Computed values

CrRhNi₆ [No. 69] was studied in GAM, where its net magnetic moment μ equals 0.71 Bohr magnetons per atom.
Nb₄Mo₂Co₇ [No. 160] was studied in GGA-PBEsol, where its electronic density of states near the Fermi level (within about 0.4 eV) equals 1.250 states/eV per atom, its spin polarisation near the Fermi level equals -3.21 % and its largest atomic spin magnetic moment equals 0.717 μB.
Within r2SCAN+rVV10, FeRh₂Al [No. 123] (fixed FeRh₂In cell) is found to have an electronic density of states near the Fermi level (within about 0.2 eV) of 0.518 states/eV per atom, a Fermi velocity averaged over the Fermi surface of 3.636 10⁵ m/s, a spin polarisation near the Fermi level of -38.40 % and a largest atomic spin magnetic moment of 3.487 μB.
Within GGA-PBEsol, B₅PN₂Sb₂ [No. 119] is found to have an electronic density of states near the Fermi level (within about 0.2 eV) of 0.039 states/eV per atom.
Within rVV10, La₃Se₄ [No. 166] is found to have an elastic stiffness c33 of 41.45 GPa, an elastic stiffness c44 of 7.10 GPa and a VRH Poisson's ratio of 0.337.
Within optB88-vdW+SOC, Fe₂PtPdNi₄ [No. 25] is found to have a net magnetic moment μ of 1.14 Bohr magnetons per atom.
Within r2SCAN-L, Zn₂SnMg₂Se₅ [No. 107] is found to have an electronic density of states near the Fermi level (within about 0.2 eV) of 0.156 states/eV per atom.
Y₃Ir [No. 63] (at a pressure of 4 GPa) was studied in TM, where its electronic density of states near the Fermi level (within about 0.2 eV) equals 1.085 states/eV per atom.